{"compound": "Cu₂NiCo₃", "space_group": "P6̄m2, No. 187", "method": "DFT-PBEsol", "frequency of the lowest Γ-point optical mode (negative values denote imaginary frequencies) [cm-1]": 64.73}
{"compound": "Zr₂HfB₆", "space_group": "P3̄1m, No. 162", "system": "neutral missing B atom (V_B), 27-atom supercell, referenced to the pure elements", "method": "DFT-PBEsol", "formation energy E_f [eV]": 3.64}